Ta5Cr (C2/m, #12), -1% [001] uniaxial strain / DFT (PBEsol) (remark: without LO-TO splitting) / highest optical phonon frequency at Γ 234 cm⁻¹
Ti2IrAl5 (C222, #21) / DFT (PBEsol) / DOS near E_F (about ±0.2 eV) 0.523 states/eV per atom / Hill-averaged shear modulus G_H 65.97 GPa / polycrystalline Young's modulus (Hill) 170.9 GPa / Poisson's ratio (Hill) 0.295 / polycrystalline P-wave velocity 6.238 km/s / polycrystalline transverse sound velocity 3.363 km/s